Simulation summary

## Cu5FeSc4Ga2O13 in P-6m2
r²SCAN+U results
magnetic moment per atom: 0.00 Bohr magnetons per atom

## CsTiF3 in Cmcm
r2SCAN results
ρ_calc: 4.27 g/cc
cohesive energy: 4.70 eV/atom